We ran TASK on trigonal PbAg2S2 (lead silver sulfide) [P-3m1] and found that its m_e* is 0.21 m_0.

When TiSi3C4 [Amm2] is calculated with DFT (PBEsol) (remark: doubtful), the m_e* is 0.54 m_0.